(Y, Al) co-substituted perovskite SrTiO$_3$ (1 Y on Sr sites and 1 Al on Ti sites per 8 formula units), one quasi-random atomic arrangement, lattice vectors frozen at their stress-free values, symmetry P1, pseudo-cubic axes a, b, c from shortest to longest, one domain at 0 K
functional: LDA
remark: the same calculation in r2SCAN+rVV10 missed its lab check; the cell is polar, so this may be a frozen ferroelectric's response; omits the quantum motion that keeps real SrTiO3 non-polar
min. principal dielectric constant (static): 86.4
middle eigenvalue of the static dielectric tensor: 102
largest principal component of the total (electronic + ionic) static dielectric tensor: 149

polar o-HfO$_2$ with 3.12% of the cations replaced by Be and 1.56% of the O sites left vacant as compensation, fully relaxed, single Hf$_{31}$BeO$_{63}$ SQS
functional: r2SCAN+rVV10
effective coordination number of Be: 3.0
average bond length of Be: 1.565 Å
effective coordination number of Hf: 6.7
average bond length of Hf: 2.126 Å
effective coordination number of O: 3.3
average bond length of O: 2.100 Å

Li-Hf co-doped wurtzite GaN with 8.33% Li and 16.7% Hf on the cation sites, fully relaxed, single Ga$_{36}$Hf$_8$Li$_4$N$_{48}$ SQS
functional: r2SCAN+rVV10
remark: not checked against measurements
electromechanical coupling coefficient k_t²: 8.3 %

GaN (gallium nitride), Ce$_{Ga}$ center, μ$_i$ = μ$_i$(pure element) for every species
functional: rev-vdW-DF2 with HSE06 band edges
remark: not checked against measurements
E$_{form}$ (E$_F$ at midgap): -0.08 eV
favored charge state for the Fermi level at the gap center: 1 e

atomic O adsorbed on hydroxylated monoclinic HfO2(-111), with 2.3 terminal OH and 2.3 bridging OH per nm², coverage 0.76 per nm²
functional: RPBE-D3//r2SCAN+rVV10
remark: not checked against measurements
adsorption energy, negative when adsorption is favourable: -2.34 eV
energy of adsorption from half an isolated O$_2$ molecule: 0.56 eV

GaAs(110) with coadsorbed OH and H, one on each first-layer Ga and As atom, respectively, surface O atom (bonded to Ga, and to Si of the adsorbate; 0.1 Å below the adsorbate-free surface's top heavy atom) beside the adsorbed product of the step O-H* + SiMe3(NMe2) → O-SiMe3* + HNMe2, areal coverage of 0.74 per square nanometer
functional: r2SCAN on r2SCAN+rVV10 geometries
remark: the surface is metastable, as it has a lower form; the product may have lower forms
Bader effective charge of oxygen in the ground state: -1.47 e
Q$_{Bader}$ of O (final state, incl. core-hole charge): -0.87 e

NH$_2$ overlayer on ScSi(010) (mixed Sc/Si termination, c < a < b), lateral cell area: 1.16 nm²
functional: rev-vdW-DF2
surface work function at 0.9 adsorbates/nm²: 2.91 eV
mean net charge per adsorbate from Bader analysis, coverage 0.9 per nm²: -0.71 e
surface work function at 3.4 adsorbates/nm²: 2.85 eV
mean net charge per adsorbate from Bader analysis, coverage 3.4 per nm²: -0.70 e
surface work function at 5.2 adsorbates/nm²: 2.90 eV
mean net charge per adsorbate from Bader analysis, coverage 5.2 per nm²: -0.70 e

clean Ru(0001) surface, reaction [C5H7O2]* + Ru(PhEt)(Et-chd) → [C5H7O2]Ru(PhEt)* + Et-chd (Ru(PhEt)(Et-chd) = (1-ethyl-1,4-cyclohexadiene)(ethylbenzene)ruthenium) at a full inhibitor layer of acetylacetone (enol) (bound by Hacac → C5H7O2* + ½ H2; 2.5 per nm²), 1.57 nm² slab cell, gas phase at 10 Pa
functional: transition-state theory on r2SCAN+rVV10
remark: not checked against measurements; from a constrained structure, not a true saddle; the constraint may raise the top; the true top may be higher; with estimated vibrations
log10 of the site-normalised net rate (s⁻¹) at 150 °C, parallel reactions not considered: -19.6
log10 of the site-normalised net rate (s⁻¹) at 250 °C, parallel reactions not considered: -15.9
log10 of the site-normalised net rate (s⁻¹) at 350 °C, parallel reactions not considered: -13.4

gas-phase reaction CH3NC(CH3)NCH2 → CH3NCCH2 + CH2NH
functional: transition-state theory on PBE0-D3(BJ) with Lindemann falloff
remark: the same calculation in ωB97M-V missed its lab check on main-group rates
log10 of the rate coefficient in s⁻¹ at 300 °C with N$_2$ as bath gas at 100 Pa: -13.6

pristine (0001) facet of α-phase Al$_2$O$_3$, surface Al atom (bonded to 3 O, and to N of the adsorbate; 0.5 Å above the adsorbate-free surface's top heavy atom) beside reacted Ta(NMe2)5 (split into C8H24N4Ta (on Al and O) and C2H6N (on Al)), areal coverage of 0.73 per square nanometer
functional: r2SCAN ΔSCF on r2SCAN+rVV10 geometries
remark: its lab check passed, but had no case like this; other products may be lower
ΔBE(Al 2p3/2) vs. the substrate peak: -1.38 eV
initial-state Al 2p3/2 chemical shift referenced to the substrate signal: -1.59 eV
final-state contribution to the Al 2p3/2 core-level shift relative to the substrate peak: 0.21 eV

Ge [Fd$\bar{3}$m], ordered alloy with Si substituting for 1 of 2 Ge atoms, F$\bar{4}$3m GeSi cell, zero net charge, [111] tensile loading, transverse and shear stresses relaxed
functional: HSE06 on r2SCAN geometries
remark: not checked against measurements; earlier instabilities weren't tested
estimated ideal tensile strength σ$_{ideal}$ at the r2SCAN peak-stress strain: 18.9 GPa

clean Ir(111) surface, C atom (bonded to 3 H and Si; one of 2 alike) of intact adsorbed SiMe2(NMe2)2, areal coverage of 0.98 per square nanometer
functional: r2SCAN+rVV10
C-H bond length (min): 1.09 Å
longest C–H bond length: 1.10 Å
d(C–Si): 1.85 Å
height above the topmost non-hydrogen atom of the adsorbate-free surface: 3.3 Å

Ti-doped t-HfO$_2$ (P42/nmc, 6.25% Ti on cation sites), on a (111) polar-phase template at 0% epitaxial strain, in its own energetically favored orientation, one Hf$_{30}$Ti$_2$O$_{64}$ quasirandom configuration
functional: LDA
remark: the same calculation in r2SCAN+rVV10 missed its lab check; the tetragonal cell is distorted, and is tetragonal only on average; functionals disagree widely
mean static relative permittivity at constant strain: 70.8
static ε$_{zz}$ at fixed strain, z along the film normal and the fourfold axis at about 55° to z: 40.5
lowest principal static dielectric constant at constant strain: 18.8
intermediate principal clamped static permittivity ε^S: 47.8
maximum principal value of the clamped static dielectric tensor (constant strain): 145.8

the reaction SiCl3CH3* → SiCl2CH3* + Cl* on Si-terminated PtSi(011) (axes b < a < c)
functional: rev-vdW-DF2
remark: this method missed its lab check
activation energy from the adsorbed reactant: 0.66 eV
transition-state level on the energy profile, with the gas-phase reactant as zero: 0.26 eV

amorphous InGaO_x (In/Ga = 1/2), In atom (with a share of the trapped electrons; neighbours O at 2.07, 2.13, 2.18 and 2.37 Å; nearest metal In at 2.88 Å; 2.19 Å from the defect) at an O vacancy holding one H (charge -1; as H on metal; the missing O was bonded to 4 In; nearest metals In at 2.0 Å, In at 2.1 Å, In at 2.2 Å, In at 2.8 Å and Ga at 3.3 Å)
functional: HSE06 on r2SCAN geometries
remark: such values missed their lab check, which had only other elements; a learned potential made the glass; metals trap two of the electrons, and in HSE06 such forms are almost never as stable as charge +1; the sign means little, as η is near 1
C_Q(¹¹⁵In): -263 MHz
electric field gradient asymmetry parameter: 0.99

reaction SiH3N(CH3)2* → SiH2N(CH3)2* + H* on Co/Si-terminated CoSi(100) precovered with 1.3 iPr-amd per nm², 1.56 nm² cell, iPr-amd: N,N'-diisopropylacetamidinate
functional: harmonic transition-state theory on r2SCAN+rVV10//rev-vdW-DF2
remark: the same calculation in rev-vdW-DF2 missed its lab check on clean surfaces' barriers; the slab's lower magnetic state isn't used; may be too fast, as any rise to the separated fragments isn't counted
log10 of the reactive uptake coefficient at 300 °C, excluding site blocking by the layer: 0.0

gas-phase reaction Nb((CH$_3$)$_3$CN)(N(CH$_3$)$_2$)3 + NH$_3$ → Nb((CH$_3$)$_3$CNH)(N(CH$_3$)$_2$)3(NH$_2$)
functional: transition-state theory with Eckart tunneling on PW6B95-D3(BJ)//ωB97X-D3(BJ)
remark: not checked against measurements; may be far slower at low pressure
log10 of the bimolecular rate constant in cm³/(molecule·s) at 100 °C (high-pressure limit): -24.5
log10 of the bimolecular rate constant in cm³/(molecule·s) at 200 °C (high-pressure limit): -22.3
log10 of the bimolecular rate constant in cm³/(molecule·s) at 300 °C (high-pressure limit): -20.7
log10 of the bimolecular rate constant in cm³/(molecule·s) at 400 °C (high-pressure limit): -19.6

the gas-phase dissociative electron attachment e⁻ + CHF=CH → C2H2 + F⁻, parent molecule: 2-fluorovinyl radical
functional: ωB97M-V//ωB97X-D3(BJ)
remark: not checked against measurements
thermochemical reaction threshold ΔE(0 K): -1.36 eV

gas-phase reaction AlMe2(vinyl) → AlHMe2 + C2H2
functional: ωB97M-V//PBE0-D3(BJ)
remark: not checked against measurements
enthalpy change of the reaction at 298 K: 184.5 kJ mol⁻¹
ΔG$_r$ at 298 K and 1 bar: 145 kJ mol⁻¹
ΔG$_r$ at 500 K and 1 bar: 116 kJ mol⁻¹
ΔG$_r$ at 700 K and 1 bar: 87 kJ mol⁻¹

a-In–Ga–Zn–O with cation ratio In:Ga:Zn = 1:1:4, O atom (neighbours Zn at 2.01 Å (which has 4 O), In at 2.15 Å (5 O), In at 2.16 Å (6 O), Zn at 2.18 Å (5 O)), non-defective cell, melt-quench realization 2, spectrum broadened by 1 eV, photon energies calibrated using the experimental ZnO peak
functional: LAK with a full core hole on r2SCAN geometries
remark: not checked against measurements; a learned potential made the glass
O K-edge XANES peak height (absolute cross section, peak 1 of 4): 0.83 Mb
X-ray absorption cross-section σ at the 2nd of 4 O K-edge peaks: 0.73 Mb
O K-edge XAS peak height (absolute cross section, 3rd of 4 peaks): 0.60 Mb
O K-edge absorption cross section at the 4th of 4 peaks: 0.38 Mb

TaC (tantalum carbide) [Fm$\bar{3}$m], cleavage fracture on (111) planes, cleavage between adjacent C and Ta planes spaced 1.29 Å apart
functional: r²SCAN
remark: not checked against measurements
relaxed work of separation W$_{sep}$ in the 1×1 surface cell (both surfaces combined): 8.57 J/m2
unrelaxed cleavage energy (total for both faces): 10.19 J/m2
theoretical cohesive strength for rigid-block separation: 70.4 GPa
opening displacement at peak traction: 0.67 Å
ideal work of separation per severed bond (no relaxation): 1.83 eV

bare TiN(100) versus amorphous SiO2 with 4.1 OH per nm², initial uptake of (2,4-dimethylpentadienyl)(ethylcyclopentadienyl)ruthenium after the inhibitor (dimethylamino)trimethylsilane (100 Pa; a layer with a one-molecule gap in each cell wherever it stays), precursor at 10 Pa
functional: transition-state theory on r2SCAN+rVV10 (no better than guessing on published processes)
remark: this method missed its lab check on sticking probabilities; first steps on ideal surfaces, not a film's selectivity; one patch of a glass that a learned potential made; the limits are for a further step that takes 1 s or no time; the slab has a lower form; this approach missed its lab check on selectivity; uptake on SiO2 is rough; uptake on TiN(100) may be too high
lower bound on log10 of the TiN(100):SiO$_2$ uptake-rate ratio at 150 °C: 11.1
lower bound on log10 of the TiN(100):SiO$_2$ uptake-rate ratio at 250 °C: 8.6
log10 of the TiN(100)/SiO$_2$ uptake rate ratio, upper limit, at 150 °C: 13.7
log10 of the TiN(100)/SiO$_2$ uptake rate ratio, upper limit, at 250 °C: 11.1

Ga on As's site near the interface of pseudomorphic Al0.25Ga0.75As on GaAs(001), 4.9 Å into the Al0.25Ga0.75As from interface 1, at a site bonded to 1 Al + 3 Ga, Fermi level at the VBM of GaAs, against α-Ga and grey As
functional: HSE06
remark: one site in one model; not converged with the cell's size; a hybrid's energy for a metal is a doubtful reference; not checked against measurements
formation energy for a defect charge of +2: 3.12 eV

addition of H⁺ and Cl⁻ to neutral [NbOCl(OH)2(H2O)2] in water to form [NbOCl2(OH)(H2O)2] with elimination of H2O
functional: ωB97M-V/SMD//B3LYP-D4 with 12 explicit outer waters
remark: not checked against measurements, and ωB97M-V/SMD's mean absolute error on binding constants is 1.8 log units
log10(K$_{eq}$) at T = 25 °C: -1.2
standard reaction Gibbs energy at 25 °C: 6.8 kJ mol⁻¹